DFT results

formula	space group	system	functional	specific surface energy [J/m²]
SF6	C2/m	(20-1) surface	r²SCAN+rVV10	0.11